Computed values

Compound & Space group & Functional & Result & measured \\
\hline
Sr2Al2O5 & Ima2 & r2SCAN+rVV10 & net magnetization 0.00 μ_B/atom & - \\
CaGa2P2 & P6_3/mmc & DFT-HSE06 & computed minimum direct energy gap 1.55 eV; calculated density 3.80 g/cc; energy relative to competing phases -32 meV atom⁻¹ & density 3.853 g/cm³ (hexagonal, single crystal, 200 K, X-ray density) \\
Zn3MnS4 & P3m1 & DFT-r2SCAN & bulk modulus B 73 GPa & - \\
CsGdBeTe3(010) & Cmcm & DFT-r2SCAN & surface energy per unit area 0.23 J/m2 & - \\